Simulation summary

At the transition-state theory on r²SCAN+rVV10 level, a single Ir adatom at an A step (with a square microfacet) of Au(111) (remark: this method missed its lab check on barriers; the adatom is metastable, as it's lower once it enters or rearranges the surface; the prefactor is assumed, and may be tenfold off; only a scale, as the barrier is under 3 kT) shows a kex,down per path (T = 25 °C) of 2.4e+12 s⁻¹, a kex,down per path (T = 100 °C) of 2.5e+12 s⁻¹, a kex,down per path (T = 250 °C) of 2.6e+12 s⁻¹ and a kex,down per path (T = 400 °C) of 2.7e+12 s⁻¹.